* monoclinic Cd3Zn2SeS3Te [Cm, #8]: DFT-PBEsol bulk modulus 58 GPa
* trigonal MgHgZnSe3 [P3m1, #156]: PET-MAD-S 1.6 (machine-learned potential) bulk modulus 50 GPa
* triclinic SbPO2F6 [P-1, #2]: HSE06+D3(BJ) bulk modulus 11 GPa
* monoclinic Ni4CuAgAl6 [C2/m, #12]: DFT-PBEsol bulk modulus 155 GPa
* tetragonal Sc3NiCu2 [P4/mmm, #123]: DFT-PBEsol bulk modulus 105 GPa
* In2B2AsSb3 [P-4m2]: DFT-PBEsol bulk modulus 68 GPa
* monoclinic AlInP2 [Cm, #8]: PET-OMAD-S (machine-learned potential) bulk modulus 74 GPa
* cubic ZnPdNiIn [F-43m, #216]: DFT-PBEsol bulk modulus 150 GPa
* cubic IrGe [P213, #198]: HISS bulk modulus 256 GPa
* orthorhombic Ag2PtCu2Al3 [Cmm2, #35]: DFT-PBEsol bulk modulus 135 GPa
* monoclinic Rb2LaYO4 [P2/m, #10]: DFT (LDA) bulk modulus 87 GPa
* NbAuAl [P63/mmc]: DFT-PBEsol bulk modulus 172 GPa
* tetragonal LaMnAs [P4/nmm, #129]: rVV10 bulk modulus 69 GPa
* V3Te [Pm-3n]: DFT-r2SCAN bulk modulus 191 GPa
* tetragonal Pd2AuIn [P4/mmm, #123]: optPBE-vdW bulk modulus 131 GPa
* tetragonal MgAgP [P4/nmm, #129]: DFT-PBEsol bulk modulus 88 GPa
* tetragonal Na2Mg2AsSb [P4mm, #99]: optPBE-vdW bulk modulus 31 GPa
* Fe6Pt4NiPd [I4/mmm]: EAM (force field) bulk modulus 179 GPa
* tetragonal BeZnGe2As4 [I-4, #82]: DFT-PBEsol bulk modulus 72 GPa
* tetragonal MgGaAl [I4mm, #107]: DFT-HSE06 bulk modulus 57 GPa
* tetragonal AuAg2Zn [I-4m2, #119]: DFT-PBEsol bulk modulus 131 GPa
* orthorhombic Y2CuAg [Amm2, #38]: PET-OMat-S (machine-learned potential) bulk modulus 63 GPa
* monoclinic BaPtAs2O8 [C2/m, #12]: DFT-PBEsol bulk modulus 62 GPa
* triclinic Mg2ZnCd3Se6 [P1, #1]: DFT-PBEsol bulk modulus 52 GPa